RPBE//rev-vdW-DF2 run on reaction Ir(CH2CHCHCH2)(Cp)* → Ir(CH2CHCHCH2)* + (Cp)* on Ir(111) (remark: the saddle is mainly another motion than the bond's breaking) finished: apparent activation energy relative to the gas-phase reactant = 1.54 eV
optB88-vdW//rev-vdW-DF2 run on reaction Cu(acac)2* → Cu(acac)* + acac* on Al-terminated θ-CuAl2(001) precovered with 3.8 CH3 per nm², 1.83 nm² cell, acac: acetylacetonate (remark: the same calculation in rev-vdW-DF2 missed its lab check on clean surfaces' barriers; the barrier may be far too high, as the path may not begin at the reactant's lowest pose; the surface itself rearranges; the layer rearranges into a higher form than its reference, and a lower one may exist; the search may have missed a lower arrangement of the layer; an earlier saddle may be higher) finished: apparent activation energy relative to the gas-phase reactant = -4.38 eV
optB88-vdW//rev-vdW-DF2 run on reaction Rh(C2H4)2(Cp)* → Rh(cyclo[CCHCHCHCH])(C2H4)2* + H* on Rh(111) precovered with 10.2 O per nm², 1.57 nm² cell (remark: the same calculation in rev-vdW-DF2 missed its lab check on clean surfaces' barriers; any barrier to entering the layer is left out) finished: apparent activation energy relative to the gas-phase reactant = -0.70 eV
RPBE//rev-vdW-DF2 run on reaction Ru(C2H5)Cp(CO)2* → Ru(C2H4)Cp(CO)2* + H* on Ru(0001) precovered with 5.0 O per nm², 1.59 nm² cell finished: apparent activation energy relative to the gas-phase reactant = 1.52 eV, coverage-induced shift of the transition-state energy from its clean-surface value, both relative to the gas phase = 0.88 eV
RPBE//rev-vdW-DF2 run on surface reaction Al(CH3)Br2_ads → AlBr2_ads + CH3_ads over W(110) (remark: only an estimate, as no saddle converged; a reactant or product has no intact minimum) finished: apparent activation energy relative to the gas-phase reactant = 0.22 eV
RPBE//rev-vdW-DF2 run on the reaction SiI3CH3* → SiI2CH3* + I* on Si-terminated PtSi(011) (axes b < a < c) finished: apparent activation energy relative to the gas-phase reactant = 0.63 eV
r2SCAN+rVV10//rev-vdW-DF2 run on SiH2I2* → SiH2I* + I* on the Si/Ti-terminated C54-TiSi2(131) surface (lattice parameters a < b < c) (remark: the same calculation in rev-vdW-DF2 missed its lab check; it probably has a faster way to split) finished: apparent activation energy relative to the gas-phase reactant = -2.20 eV
RPBE//rev-vdW-DF2 run on the reaction Si2H6* → SiH3SiH2* + H* on Mo(110) precovered with 2.9 (CH3)3CN per nm², 1.75 nm² cell (remark: the saddle is mainly another motion than the bond's breaking) finished: apparent activation energy relative to the gas-phase reactant = 0.99 eV
optB88-vdW//rev-vdW-DF2 run on the reaction Al(Me-amd)I2* → AlI2* + Me-amd* on Al/Sc-terminated Al3Sc(111), Me-amd: N,N'-dimethylacetamidinate (remark: the same calculation in rev-vdW-DF2 missed its lab check; DFT didn't follow the whole path) finished: apparent activation energy relative to the gas-phase reactant = -1.24 eV
optB88-vdW//rev-vdW-DF2 run on the reaction SiI2* → SiI* + I* on Si-terminated tetragonal WSi2(112) (remark: the same calculation in rev-vdW-DF2 missed its lab check; the saddle is mainly another motion than the bond's breaking) finished: apparent activation energy relative to the gas-phase reactant = -2.36 eV
rev-vdW-DF2 run on the reaction SiHI3* → SiHI2* + I* on Ni/Si-terminated NiSi(010) (axes b < a < c) (remark: this method missed its lab check; a reactant or product has no intact minimum) finished: apparent activation energy relative to the gas-phase reactant = -2.33 eV
RPBE//rev-vdW-DF2 run on dissociation of adsorbed Al(C2H5)2Br into Al(C2H5)2* and Br* on Al-terminated Al3Ti(110) (remark: only an estimate, as no saddle converged; a reactant or product has no intact minimum) finished: apparent activation energy relative to the gas-phase reactant = -0.26 eV